{"formula": "bond cleavage in gaseous ReCl2⁻ yielding ReCl⁻ and a neutral Cl atom", "xc": "ωB97M-V//ωB97X-D3(BJ)", "remark": "not checked against measurements", "dissociation energy at 0 K [eV]": 5.14}